Simulation summary

With transition-state theory on rev-vdW-DF2//r²SCAN+rVV10, we obtain for the reaction Si-H* + AlMe3 → Si-AlMe2* + CH4 (ligand exchange on a hydrogen-ended surface) on H-saturated Si(100)-(2×1) dimer surface, one H per dimer atom (surface supercell of 1.18 nm²) (remark: not checked against measurements) a common logarithm of the barrier-crossing frequency per free site, in s⁻¹, from the gas at 1 Torr and 100 °C of -6.5, a common logarithm of the barrier-crossing frequency per free site, in s⁻¹, from the gas at 1 Torr and 200 °C of -5.1, a common logarithm of the barrier-crossing frequency per free site, in s⁻¹, from the gas at 1 Torr and 300 °C of -4.2, a common logarithm of the barrier-crossing frequency per free site, in s⁻¹, from the gas at 1 Torr and 400 °C of -3.5, a log10(k/s⁻¹) from the adsorbed state at 100 °C of 0.3 and a log10(k/s⁻¹) from the adsorbed state at 200 °C of 2.8.

Calculations on AlMe2Cl adsorbed on bare monoclinic HfO2(001) (undissociated, 0.95 molecules/nm²) with HSE06-D3//r²SCAN+rVV10 (remark: not checked against measurements; the surface is metastable, as it has a lower form; a bond of the surface opens) yield a ΔE_ads relative to ½ [Al(CH3)2Cl]2(g) of -2.85 eV.

With detailed balance with unit sticking on r²SCAN+rVV10//rev-vdW-DF2, we obtain for Si2Cl6 adsorbed on Si-terminated tetragonal MoSi2(112) (remark: the same calculation in rev-vdW-DF2 missed its lab check on binding energies) a log10(k_des/s⁻¹) at 200 °C of 11.3, a log10(k_des/s⁻¹) at 300 °C of 12.2 and a log10(k_des/s⁻¹) at 400 °C of 12.8.

With HSE06 (relaxed in HSE06), we obtain for Cl interstitial defect in amorphous InGaZnO4, cooling rate = 270 K/ps (form at this site for q = -1: chloride ion, bonds: Cl–Zn 2.34 Å and Cl–In 2.53 Å, E_C − E_F = 0 eV, reference: ½Cl2) (remark: a learned potential made the glass; not checked against measurements; one site in one model) a formation energy in charge state -1 of -1.16 eV.

With r²SCAN+rVV10//rev-vdW-DF2, we obtain for triclinic WO3 (P-1) (remark: not checked against measurements; has imaginary modes) a harmonic-phonon reaction free energy for formation from solid W and O2 gas (200 °C, 1 bar) of -1.997 eV per atom, a harmonic-phonon reaction free energy for formation from solid W and O2 gas (300 °C, 1 bar) of -1.930 eV per atom and a harmonic-phonon reaction free energy for formation from solid W and O2 gas (400 °C, 1 bar) of -1.865 eV per atom.

Calculations on hcp Ca (J ⟂ [-12-10] within the (10-10) surface plane, single crystal, Fuchs-Sondheimer-type diffuse surfaces with p = 0) with r²SCAN + a Boltzmann size-effect model (remark: not checked against measurements) yield a 295 K resistivity of a square nanowire, 5 nm × 5 nm cross-section of 27.1 μΩ·cm, a 295 K resistivity of a square nanowire, 10 nm × 10 nm cross-section of 17.3 μΩ·cm and a 295 K resistivity of a square nanowire, 20 nm × 20 nm cross-section of 12.1 μΩ·cm.

With LC-ωPBE-D3(BJ)/SMD//B3LYP-D4, we obtain for the aqueous cleavage of the Si-N bond of Si(NH2)2-NH in the ring Si(NH2)2NH(SiH2NH) (a cluster model of silicon nitride) by F⁻ (3 further explicit waters, etchant at 1 mol/L, associative path) (remark: this method missed its lab check; the change with temperature is unreliable; ωB97M-V's Si-N barriers are far below those from measured etch rates) a log10 of the reaction rate per bond in 1/s from the Eyring equation at 80 °C with 1 M etchant of 2.3.

Calculations on an ordered alloy with Cd on 1 of 8 Ga sites in GaAs (F-43m) (neutral Ga7CdAs8 cell of symmetry F-43m, in tension along [111], other stresses relaxed) with RPBE yield a tensile Cauchy stress σ at a strain of 14.1% of 8.47 GPa, a tensile Cauchy stress σ at a strain of 15% of 8.47 GPa, a tensile Cauchy stress σ at a strain of 15.6% of 8.30 GPa, a tensile Cauchy stress σ at a strain of 16.2% of 6.84 GPa and a tensile Cauchy stress σ at a strain of 17.5% of 3.77 GPa.

Calculations on the polar Pca2₁ phase of Hf0.5Zr0.5O2 with 3.12 cat.% Ca and compensating vacancies on 1.56% of O sites (single-domain (001) epitaxial film at -2% in-plane biaxial strain, single Zr16Hf15CaO63 SQS, 1 ∥ long axis, 3 ∥ polarization defined relative to the fluorite phase) with r2SCAN (remark: not checked against measurements; functionals disagree widely) yield a clamped-film piezoelectric coefficient d33,f along the film normal of -1.40 pm/V.

With LAK + Boltzmann transport with a constant relaxation time, we obtain for orthorhombic NbPtSi (Pnma, No. 62) (at the r2SCAN equilibrium geometry, lattice constants ordered b < a < c) (remark: the same calculation in r2SCAN missed its lab check on Hall coefficients for a constant mean free path) an ordinary Hall coefficient for B ∥ a and ω_cτ ≪ 1 at 295 K (R_H < 0 for electrons) of -2.38 ×10⁻¹⁰ m³/C, a 295 K ordinary Hall coeff. (low field, B along b, − for electrons, + for holes) of -6.02 ×10⁻¹⁰ m³/C, a low-field ordinary Hall coefficient R_H at 295 K for B ∥ c of 1.97 ×10⁻¹⁰ m³/C and a directional mean of the ordinary Hall coefficient for ω_cτ ≪ 1 at 295 K (R_H < 0 for electrons) of -2.14 ×10⁻¹⁰ m³/C.

Calculations on orthorhombic TiNi2Cu (Pmmn, No. 59) (cell chosen so that a < b) with PBEsol (remark: not checked against measurements) yield a (ħω_p,a)² of 22.6 eV², a b-axis Drude plasma energy squared of 19.7 eV² and a ħ²ω_p² (Drude, E ∥ c) of 9.20 eV².

With PBEsol, we obtain for the point defect Ni(Al) in tetragonal Ru2Al3 (I4/mmm, No. 139) (Wyckoff position 2a of Al) (remark: not checked against measurements) a relative formation energy of Ni (most stable site = 0) under extreme Ru-rich conditions, at which a native defect forms at no energy cost of 0.28 eV, a relative formation energy of Ni (most stable site = 0) under extreme Al-rich conditions, at which a native defect forms at no energy cost of 2.98 eV and a ΔE_f relative to the most stable Ni site (midpoint chemical potentials) of 1.17 eV.

Calculations on the Cu_Rh substitutional defect 0.8 Å beneath the Si-terminated MnP-type RhSi(011) surface (axes chosen so that b < a < c) with rev-vdW-DF2 yield a Cu height above the topmost atoms of the clean surface of -0.71 angstrom, a Cu displacement from the ideal lattice site of 0.12 angstrom, a closest copper–silicon contact distance of 2.37 angstrom, a closest copper–rhodium contact distance of 2.74 angstrom, a net charge on copper (Bader partitioning) of -0.01 e and a maximum displacement of the host atoms of 0.16 angstrom.

With DD-RSH-CAM, we obtain for the point defect Ga(Y) in Y3Al5O12 garnet a zero-phonon line (ZPL) for electron capture at q = +1 of 5.84 eV, a lattice relaxation energy for electron capture by the +1 charge state of 1.53 eV, a mean phonon energy of the q → q − 1 electron-capture transition with q = +1 of 68 meV, a lower-bound Huang-Rhys factor for capture of an electron by the defect with charge +1 of 22.4, a classical barrier for nonradiative electron capture in the +1 charge state of 3.04 eV and an E_em (radiative e⁻ capture, initial charge +1) of 4.31 eV.

With r²SCAN on r²SCAN+rVV10 geometries, we obtain for one NH3 molecule in a-SiOCN (11 at.% H, Si40O40N18C10H14 supercell) (remark: not checked against measurements; the glass is a bond-switching model) a 5-cell median of the bottleneck energy on the easiest permeation path through the glass, relative to the permeant in vacuum of 0.66 eV and a median diffusion barrier over 5 cells (highest point on the lowest-barrier path through the glass, relative to the lowest-energy site) of 1.21 eV.

Calculations on Co5 cluster adsorbed on monolayer MoSe2 with r²SCAN+rVV10 (remark: this method missed its lab check; reactions weren't searched for, so a lower one may exist) yield a relative energy of the surface-bond-cleaving geometry versus the lowest-lying intact geometry of -1.87 eV.

With r²SCAN+rVV10, we obtain for H2S on a Ge(100)-(2×1) slab whose dimers each hold one OH and one H, with all OH on the same side of the row (undissociated, 0.78 molecules/nm²) a d_min(H···O) for S-H···O hydrogen bonds donated by the adsorbate of 1.91 angstrom and a largest change in S-H bond length on adsorption of 0.020 angstrom.

With RPBE//r²SCAN+rVV10, we obtain for the etch step (*O)2SiF2 + HF(g) → (*O)SiF3 + *OH (HF breaking the Si-O back bond) on amorphous SiO2 with an areal fluorine density of 4.1 atoms/nm² (at the Si atom initially bonded to two F (1.56, 1.58 Å) and two O (1.60, 1.61 Å), 1.61 Å bond cleaved, 1.45 nm² surface cell) (remark: not checked against measurements; one patch of a glass that a learned potential made; one site of one small amorphous model; the surface is metastable, as it has a lower form) an adsorption energy E_ads before reaction (negative = exothermic) of 0.21 eV and an E_rxn (product minus isolated reactants) of -0.11 eV.

Calculations on the reaction Hf(NMe2)4 → C8H23HfN4* + H* (by C-H scission; Hf(NMe2)4 = tetrakis(dimethylamido)hafnium) at a full inhibitor layer of benzenethiol (bound by PhSH → C6H5* + S* + ½ H2; 1.9 per nm²), less one molecule per cell, on bare (0001) face of ruthenium (supercell area 1.57 nm², p_gas = 10 Pa) with transition-state theory on r²SCAN+rVV10 (remark: not checked against measurements; with estimated vibrations) yield an Arrhenius activation energy for reaction from the adsorbed state (250 °C) of 0.49 eV, a log10 A (s⁻¹), reaction from the adsorbed state, 250 °C of 13.1, a common logarithm of the forward reaction rate coefficient (per second, from the adsorbed state) at 250 °C of 8.4, a common logarithm of the rate coefficient for the reverse process (per second) at 250 °C of 3.5 and a log10 of the reactive sticking coefficient at 250 °C of 0.0.

With rev-vdW-DF2, we obtain for the reaction Al(CH3CH(CH2)CH3)I2* → Al(CH3CH(CH2)CH3)I* + I* on Al-terminated θ-CuAl2(001) (remark: this method missed its lab check) an E_TS − E_IS, with the adsorbed reactant as initial state of 0.18 eV and a transition-state energy referenced to the vapor-phase reactant of -1.92 eV.

Calculations on an O atom (bonded to 2 In and 1 Ga at 1.83 to 2.13 Å) (the higher in coupling of 2 such) in amorphous 10:1:1 indium-gallium-zinc oxide (defect-free, melt-quenched sample 1) with LAK on r²SCAN geometries (remark: such values missed their lab check; a learned potential made the glass) yield an electric quadrupole coupling constant C_Q of the O-17 nucleus of 4.26 MHz.

With transition-state theory on rev-vdW-DF2//r²SCAN+rVV10, we obtain for tricarbonyl(cycloheptatriene)molybdenum adsorbed on amorphous Si3N4 with 4.3 NH2 and 4.3 NH per nm² (1.16 nm² cell, gas at 10 Pa) (remark: not checked against measurements; one patch of a glass that a learned potential made; the slab has a lower form) a log10 of the equilibrium fractional coverage by the intact molecule at 250 °C, ignoring reactions of -7.1.

With harmonic transition-state theory on rev-vdW-DF2, we obtain for IrH(CO)2(a) → Ir(CO)2(a) + H(a) on the Ir(111) facet (remark: this method missed its lab check on barriers) a log10(k_f/s⁻¹) at 200 °C of 10.9, a log10(k_f/s⁻¹) at 300 °C of 11.2, a log10(k_f/s⁻¹) at 400 °C of 11.4 and a log10 of the backward rate constant in site⁻¹ s⁻¹ at 300 °C and unit coverages of 11.2.

With rev-vdW-DF2//r²SCAN+rVV10, we obtain for the reaction HF(g) → F(surface) + 1/2 H2(g) on F/NiSi(010) (coverage 7.1 atoms nm⁻², clean starting surface, Pnma cell with b shortest) (cell area 1.13 nm²) (remark: not checked against measurements; a rebuilt layer, which a real surface needn't reach; the starting surface has a lower form) a mean energy change of the reaction on going from zero to this coverage of -1.46 eV.

With binary-encounter-Bethe (BEB) theory on Hartree-Fock orbitals with an ωB97M-V threshold, we obtain for gaseous Co(SiH3)(CO) (name: carbonyl(silyl)cobalt) (remark: not checked against measurements; its ionization threshold is unsure; Hartree-Fock's electronic state may differ from DFT's) a total electron ionization cross section at 70 eV of 10.5 Å², a total electron ionization cross section at 100 eV of 10.3 Å², a total electron ionization cross section at 200 eV of 8.43 Å², a total electron ionization cross section at 500 eV of 5.24 Å² and a total electron ionization cross section at 1000 eV of 3.29 Å².

Calculations on the gas-phase proton-transfer reaction GeCl4 + N2H4 → GeCl3NHNH2 + HCl with transition-state theory with Eckart tunneling on PBE0-D3(BJ)//ωB97X-D3(BJ) (remark: the same calculation in ωB97M-V missed its lab check on rates) yield a log₁₀ of the second-order rate constant (cm³ molecule⁻¹ s⁻¹) in the infinite-pressure limit at 100 °C of -20.0, a log₁₀ of the second-order rate constant (cm³ molecule⁻¹ s⁻¹) in the infinite-pressure limit at 200 °C of -18.8, a log₁₀ of the second-order rate constant (cm³ molecule⁻¹ s⁻¹) in the infinite-pressure limit at 300 °C of -17.9 and a log₁₀ of the second-order rate constant (cm³ molecule⁻¹ s⁻¹) in the infinite-pressure limit at 400 °C of -17.3.

Calculations on CH3C adsorbed on C54-TiSi2(111) with Si termination with rev-vdW-DF2 (remark: this method missed its lab check) yield a formation energy relative to CH4(g) and H2(g) of 1.86 eV.

With LC-ωPBE-D3(BJ)/SMD//B3LYP-D4, we obtain for the aqueous cleavage of the Ge-H bond of GeH(GeH3)2-H (a cluster model of germanium) by water (helped by HF) (3 more waters included explicitly, 1 mol dm⁻³ etchant, proceeds directly with no adduct) (remark: this method missed its lab check; the change with temperature is unreliable; ωB97M-V's barriers for Ge and SiGe are far above those from measured etch rates) a log10 of the reaction rate per bond in 1/s from the Eyring equation at 80 °C with 1 M etchant of -11.7.

With rev-vdW-DF2 on r²SCAN+rVV10 geometries, we obtain for the reaction Si-F + HBr → Si-Br + HF of one molecule with one Si-F bond in amorphous fluorinated silicon oxide (SiOF) with 7 at.% fluorine (simulation cell Si36F8O68) (mean value for 3 representative bonds) (remark: barely checked against measurements; the glass is a bond-switching model; probably about 0.2 eV too low, to judge by coupled cluster on molecules) a relative TS energy ΔE_TS (w.r.t. the gas-phase reactant and guest-free glass) of 1.58 eV and an activation energy relative to the molecule's lowest-energy state next to the bond of 1.85 eV.

Calculations on CH3CO(a) → CH3C(a) + O(a) on the Rh(111) facet with r²SCAN+rVV10//rev-vdW-DF2 (remark: not checked against measurements; the slab's lower magnetic state isn't used) yield a reaction energy for separately adsorbed reactants and products of -0.46 eV.

Calculations on scandium-doped wurtzite AlN (12.5% of cation sites) (zero external stress, random alloy modelled by one Al42Sc6N48 SQS, no domain walls) with PBEsol yield a d33 of 10.2 pm/V, a d31 of -4.0 pm/V, a d15 of -3.1 pm/V and a thin-film piezoelectric coefficient d33,f along c, substrate-clamped of 6.80 pm/V.

With HSE06, we obtain for the point defect Al(La) in hexagonal La2O3 (charge -1, spin 1/2, about Cs symmetry, nucleus: Al with 4 O at 1.79 to 1.81 Å, part of the defect, 3.92 Å from the atom with the most spin) (remark: the cell is far too small for this state) a quadrupole coupling constant C_Q(²⁷Al) of 8.77 MHz, a quadrupolar asymmetry parameter η_Q of 0.02, an atomic spin population (Voronoi partitioning) of 0.004 electrons, a s-orbital spin population in the atom's PAW sphere of 0.002 electrons, a site-projected net spin of p character (PAW sphere) of 0.001 electrons and an integrated d spin density inside the atomic PAW sphere of 0.001 electrons.